1. perovskite-type PbTiO3, (001) film at +2% biaxial strain, space group Amm2, pseudocubic axes a ≤ b, single domain at 0 K and fixed strain: r²SCAN+rVV10 with PBEsol's Born charges and ε∞ (remark: this method missed its lab check; the cell is polar, so this may be a frozen ferroelectric's response) smallest principal component of the static permittivity tensor 25.3, intermediate principal static dielectric constant 123, largest principal component of the total (electronic + ionic) static dielectric tensor 362
2. rutile-structured TiO2, (111) film clamped to the lattice of MoO2, space group C2/c, the ideal rutile cell's axes a ≤ b, single domain at 0 K and fixed strain: r²SCAN+rVV10 with PBEsol's Born charges and ε∞ (remark: this method missed its lab check; undoped rutile TiO2 comes out much too soft) smallest principal component of the static permittivity tensor 53.2, intermediate principal static dielectric constant 86.5, largest principal component of the total (electronic + ionic) static dielectric tensor 152